{"compound": "zirconium nickel aluminum germanide Zr3NiAl3Ge2", "space_group": "P-62m", "method": "r2SCAN", "heat of formation [eV atom⁻¹]": -0.73}
{"compound": "RbK2Cu2F7", "space_group": "I4/mmm", "method": "r²SCAN+U", "heat of formation [eV atom⁻¹]": -2.49}
{"compound": "B1 Ba2 Br1 N2", "space_group": "R-3m", "method": "r²SCAN+rVV10", "heat of formation [eV atom⁻¹]": -1.61}
{"compound": "Co-Ir-Ga compound Co3IrGa4", "space_group": "I4/mmm", "method": "r2SCAN", "heat of formation [eV atom⁻¹]": -0.25}
{"compound": "Y6BiP3S2", "space_group": "C2/m", "method": "r2SCAN", "heat of formation [eV atom⁻¹]": -1.88}
{"compound": "alpha-NaVO(PO4)", "method": "r²SCAN+U", "heat of formation [eV atom⁻¹]": -2.56}
{"compound": "Ta-Nb-Rh compound Ta2NbRh", "space_group": "P4/mmm", "method": "r2SCAN", "heat of formation [eV atom⁻¹]": -0.28}
{"compound": "Al8Si", "space_group": "I4/mmm", "method": "r2SCAN", "heat of formation [eV atom⁻¹]": 0.06}
{"compound": "Li-Dy-Sn compound LiDySn", "space_group": "P63mc", "method": "r2SCAN", "heat of formation [eV atom⁻¹]": -0.76}
{"compound": "La8Rh5Au", "space_group": "I-4", "method": "r2SCAN", "heat of formation [eV atom⁻¹]": -0.75}
{"compound": "rubidium magnesium zinc fluoride Rb2MgZnF6", "space_group": "Fm-3m", "method": "r2SCAN", "heat of formation [eV atom⁻¹]": -3.18}
{"compound": "tantalum manganese phosphide Ta5Mn4P4", "space_group": "I4/m", "method": "r2SCAN", "heat of formation [eV atom⁻¹]": -0.71}
{"compound": "lithium chromium chloride Li2CrCl4", "space_group": "C2/m", "method": "r²SCAN+U", "heat of formation [eV atom⁻¹]": -1.75}
{"compound": "lanthanum niobium oxide La2NbO5", "space_group": "I4/m", "method": "r2SCAN", "heat of formation [eV atom⁻¹]": -3.38}
{"compound": "NiAu8Zn2", "space_group": "C2/m", "method": "r2SCAN", "heat of formation [eV atom⁻¹]": -0.06}
{"compound": "P1 Sb1 Sn1 Sr2", "space_group": "P21/m", "method": "r²SCAN+rVV10", "heat of formation [eV atom⁻¹]": -0.94}
{"compound": "CaScGa2Al2", "space_group": "P-3m1", "method": "r2SCAN", "heat of formation [eV atom⁻¹]": -0.48}
{"compound": "La2Mn2C3", "space_group": "C2/m", "method": "r2SCAN", "heat of formation [eV atom⁻¹]": -0.21}
{"compound": "C19H15N2P", "space_group": "P-1", "method": "r²SCAN+rVV10", "heat of formation [eV atom⁻¹]": 0.04}
{"compound": "Mo-Mn-Ir compound MoMn4Ir", "space_group": "F-43m", "method": "r2SCAN", "heat of formation [eV atom⁻¹]": 0.04}
{"compound": "C1 Nb2 Se1", "space_group": "P63/mmc", "method": "r2SCAN", "heat of formation [eV atom⁻¹]": -0.78}
{"compound": "O12 P4 V1", "space_group": "C2/m", "method": "r²SCAN+U", "heat of formation [eV atom⁻¹]": -2.33}
{"compound": "V4SiC3", "space_group": "P63/mmc", "method": "r2SCAN", "heat of formation [eV atom⁻¹]": -0.56}
{"compound": "calcium bismuth tantalum oxide Ca2BiTaO6", "space_group": "R-3", "method": "r2SCAN", "heat of formation [eV atom⁻¹]": -2.75}
{"compound": "Li2CaTa2O7", "space_group": "Cmcm", "method": "r2SCAN", "heat of formation [eV atom⁻¹]": -3.04}
{"compound": "Ba12SrAu6", "space_group": "Im-3", "method": "r2SCAN", "heat of formation [eV atom⁻¹]": -0.51}
{"compound": "Sc2Mn3Ni", "space_group": "C2/m", "method": "r2SCAN", "heat of formation [eV atom⁻¹]": -0.23}
{"compound": "scandium ruthenium iridium germanide Sc3RuIr2Ge3", "space_group": "Amm2", "method": "r2SCAN", "heat of formation [eV atom⁻¹]": -0.97}
{"compound": "Mg2PaOsO8", "space_group": "Cmmm", "method": "r2SCAN", "heat of formation [eV atom⁻¹]": -2.48}
{"compound": "Rh5Zn4Ga", "space_group": "P4/mmm", "method": "r2SCAN", "heat of formation [eV atom⁻¹]": -0.53}
{"compound": "barium strontium indium oxide BaSr2In2O6", "space_group": "I4/mmm", "method": "r2SCAN", "heat of formation [eV atom⁻¹]": -2.39}
{"compound": "potassium calcium vanadium oxide KCaVO4", "space_group": "Cmcm", "method": "r2SCAN", "heat of formation [eV atom⁻¹]": -2.85}